DFT results

SrCdZnO₃ (No. 9)
functional: PBEsol, for one domain at 0 K
abs(d33): 71.4 pC/N

PaPtP (No. 109)
functional: r²SCAN
ρ: 13.24 g/cc
cohesive energy (E_coh): 6.34 eV per atom
N(EF): 0.482 per eV per atom

WTcIr₂ (No. 25), compare: structure
functional: GGA-PBE
DFT-PBE energy gap Eg: 0.00 eV

MoReO₂Br₄ (No. 8)
functional: optB86b-vdW
formation enthalpy: -0.95 eV per atom

CaBeAsF (No. 166)
functional: r²SCAN
net magnetic moment μ: 0.00 Bohr magnetons per atom

LiSr2Sn3 (Cmcm)
functional: r2SCAN+rVV10
average volume per atom: 32.2 Å³ per atom

PbSc₂Se₄ (No. 62)
functional: r2SCAN+rVV10
average volume per atom: 24.4 Å³ per atom

NaTa(BO3)2 (R-3c)
functional: r²SCAN
average volume per atom: 11.2 Å³ per atom

Hf6CoAl2 (P-62m)
functional: r²SCAN
signed spin polarisation of the current (majority +, minority −): 0.0 %
minimum plasma energy ħω_p over all directions: 1.98 eV
ħω_p (largest principal component): 5.57 eV
resistivity–mean free path product: 13.3 10⁻¹⁶ Ω m²
ρλ along the best axis: 6.4 10⁻¹⁶ Ω m²
worst-axis ρλ product: 28.8 10⁻¹⁶ Ω m²

CsZr₂Se₄ (No. 11)
functional: r2SCAN+rVV10
intermediate plasma frequency ωp normalized to the smallest ωp: 10.0

Rb₂SnBi₂ (No. 72)
functional: G0W0 with spin-orbit coupling
theoretical E_gap: 0.66 eV

Cs3In4Sb4 (I4/mmm)
functional: r2SCAN+rVV10
ρ: 5.31 g/cc
cohesive energy (E_coh): 2.64 eV per atom
N(EF): 0.202 per eV per atom

Cu5Zn4Ga (R-3m)
functional: r2SCAN, for the best-conducting or the mean polarisation
lowest plasmon energy ħω_p (highest-conductivity or averaged polarization): 14.05 eV

Ni₃Zn₂Si₄ (No. 164)
functional: r2SCAN, from the optical spectrum
ωp,intra: 6.65 eV

lithium orthotitanate (No. 63)
functional: HSE
theoretical smallest direct gap: 6.52 eV

Na2AsH (Cmcm)
functional: r²SCAN
formation enthalpy: -0.44 eV per atom